Calculated properties

DD-PBE0 on HSE06 geometries gives Au_Al in AlN (charge 0, spin 1, about C1 symmetry, nucleus: N with 3 Al at 1.83 to 1.88 Å and 1 Au at 2.12 Å, 2.12 Å from the atom with the most spin) a ¹⁴N isotropic hyperfine coupling constant of 4.09 MHz, a ¹⁴N anisotropic hyperfine constant b (A∥ = a + 2b) of 4.46 MHz, a ¹⁴N nuclear quadrupole coupling constant of 2.62 MHz and a N↑ − N↓ in the atom's Voronoi cell of 0.207 electrons.